PET-OMat-S (machine-learned potential) gives neutral interstitial silicon (Si_i) in NiCo4Si10 in P-1, #2 (30-atom supercell, referenced to the pure elements) an energy of formation of 2.30 eV.

optB88-vdW gives a neutral carbon monovacancy (V_C) in Hf3C2N in I4/mmm, #139 (30-atom supercell, referenced to the pure elements) (remark: doubtful: it includes the strain energy of another functional's geometry) an energy of formation of 1.95 eV.

r2SCAN+D3(BJ) predicts that a neutral oxygen monovacancy (V_O) (site 1 of 2) in YLaO3 in R32, #155 (40-atom supercell, referenced to the pure elements) has an energy of formation of 7.12 eV.

PBEsol predicts that neutral interstitial lithium (Li_i) in Li7SbO6 in R3, #146 (28-atom supercell, referenced to the pure elements) has an energy of formation of -0.20 eV.

PET-OMat-S+D3(BJ) (machine-learned potential) gives a neutral boron monovacancy (V_B) (site 3 of 3) in Al2GaB3N6 in Cm, #8 (36-atom supercell, referenced to the pure elements) an energy of formation of 5.82 eV.

Stillinger-Weber (force field) predicts that a neutral silicon vacancy (V_Si) (site 2 of 3) in open-framework Si (Si24) (60-atom supercell, referenced to the pure elements) has an energy of formation of 2.86 eV.

SevenNet-0 (machine-learned potential) gives a neutral arsenic antisite on the manganese site (As_Mn) in Mn2SrAs2 in P-3m1, #164 (-1.6% biaxial strain in the (0001) plane of the ordered structure, 30-atom supercell, referenced to the pure elements) an energy of formation of 0.37 eV.

MACE-MPA-0 (machine-learned potential) gives a neutral Si vacancy (next to 6 Co, 1 Ni and 6 Si) in Co3NiSi4 in R3 (32-atom cell, from the pure elements) an energy of formation of 1.46 eV.

r2SCAN gives a neutral S-on-Mo antisite in WMoS3Te in P3m1 (24-atom cell, from the pure elements) (remark: doubtful: it includes the strain energy of another functional's geometry) an energy of formation of 6.65 eV.

r2SCAN+rVV10 gives neutral interstitial niobium (Nb_i) in stibiocolumbite (SbNbO4) (48-atom supercell, referenced to the pure elements) (remark: doubtful: it includes the strain energy of another functional's geometry) an energy of formation of 1.14 eV.

rev-vdW-DF2 predicts that a neutral molybdenum monovacancy (V_Mo) in 2H-MoS2 (S-rich case, periodic cell with 24 atoms) has an energy of formation of 3.61 eV.

RPBE gives a neutral carbon monovacancy (V_C) (next to 4 C) in GeC7 in P-43m, #215 (Ge-rich case, periodic cell with 32 atoms) (remark: doubtful: it includes the strain energy of another functional's geometry) an energy of formation of 3.03 eV.

PET-MAD-S 1.6 (machine-learned potential) gives a neutral Nb vacancy in TaNbC2 in P-6m2 (32-atom cell, from the pure elements) an energy of formation of 5.02 eV.

TPSS predicts that a neutral silver monovacancy (V_Ag) in delafossite AlAgO2 in R-3m, #166 (28-atom supercell, referenced to the pure elements) (remark: doubtful: it includes the strain energy of another functional's geometry) has an energy of formation of 1.17 eV.

MACE-MPA-0 (machine-learned potential) gives a neutral oxygen monovacancy (V_O) (5-fold site) in Ti2SrBaO6 in I4mm, #107 (30-atom supercell, referenced to the pure elements) an energy of formation of 5.19 eV.

r2SCAN gives a neutral nickel monovacancy (V_Ni) (site 4 of 5) in Ni5Pt3Si8 in Pm, #6 (32-atom supercell, referenced to the pure elements) (remark: doubtful: it includes the strain energy of another functional's geometry) an energy of formation of 2.00 eV.

MACE-MPA-0+D3(BJ) (machine-learned potential) gives a neutral scandium monovacancy (V_Sc) in AlScN2 in P4/mmm, #123 (32-atom supercell, referenced to the pure elements) an energy of formation of 8.61 eV.

r2SCAN gives a neutral aluminum antisite on the rhodium site (Al_Rh) in Al2RhIr in P4/mmm, #123 (32-atom supercell, referenced to the pure elements) an energy of formation of 2.80 eV.

MACE-MPA-0 (machine-learned potential) gives a neutral oxygen monovacancy (V_O) in NbLi2SbO6 in R-3, #148 (40-atom supercell, referenced to the pure elements) (remark: doubtful: the cells may differ in a second way, such as a distortion that only some of them made, so their differences needn't come from the stated change) an energy of formation of 2.89 eV.

PET-OMat-S (machine-learned potential) gives neutral interstitial sulfur (S_i) in Cd5S3Se2 in Cm, #8 (30-atom supercell, referenced to the pure elements) an energy of formation of 1.36 eV.

RPBE gives a neutral germanium antisite on the titanium site (Ge_Ti) in TiGeSi in C2/c, #15 (36-atom supercell, referenced to the pure elements) (remark: doubtful: it includes the strain energy of another functional's geometry) an energy of formation of 4.20 eV.

PBE gives a neutral Hg vacancy (next to 1 Se and 3 Te) in Hg3Zn3Se5Te in P3m1 (36-atom cell, from the pure elements) (remark: doubtful: it includes the strain energy of another functional's geometry) an energy of formation of 0.11 eV.

LAK gives a neutral As-on-In antisite (site 1 of 6) in In3PAsSb in Pm (24-atom cell, from the pure elements) (remark: doubtful: it includes the strain energy of another functional's geometry) an energy of formation of 1.72 eV.

SCAN predicts that a neutral titanium antisite on the aluminum site (Ti_Al) (next to 8 Al, 2 Ti and 2 W) in Al6WTi in C2/m, #12 (24-atom supercell, referenced to the pure elements) (remark: doubtful: it includes the strain energy of another functional's geometry) has an energy of formation of -0.10 eV.